Q: What does RPA@PBEsol give for NbRhNi2 intermetallic (P4/mmm, no. 123) (remark: doubtful: it includes the strain energy of another functional's geometry)?
A: The enthalpy of formation is -0.37 eV atom⁻¹.

Q: What does PET-OMat-S (machine-learned potential) give for NiAgPd2In2 intermetallic (P3m1, no. 156)?
A: The average volume per atom is 16.7 Å3/atom.